Simulation summary

* MoW2ZrN2 in P4mm, (110) slab, 8.5 Å slab: DFT (r2SCAN) workfunction 3.90 eV
* SnGe2 in I41/amd, As-on-Sn substitution (As_{Sn}), 1 of 10 replaced: DFT (PBEsol) substitutional energy 0.27 eV
* Ir2Hf2La in I4/mmm, (100) slab, 8.9 Å slab: r2SCAN+SOC density of electronic states g(E) within roughly 0.2 eV on either side of the Fermi level 1.129 states/eV per atom
* Ir2TaYSb2 in Pmn21, (110) slab, 12.0 Å slab: DFT (r2SCAN) computed lowest direct band-gap energy E_dir 0.174 eV
* GaInAuCa in C2/m: DFT (PBEsol) cell volume per atom 21.1 Å3/atom
* D019 SnTi3 in P63/mmc: DFT (PBEsol) ΔE_f -0.36 eV per atom
* PtPdS4 in P21/c, neutral S vacancy (next to 2 Pt and 1 S), 24-atom cell: revPBE0 computed largest energy gap near the Fermi level 1.223 eV, computed occupied-unoccupied gap 1.223 eV
* Zn2Ti3N in P4132, (001) slab, 5.1 Å slab: HISS workfunction 3.67 eV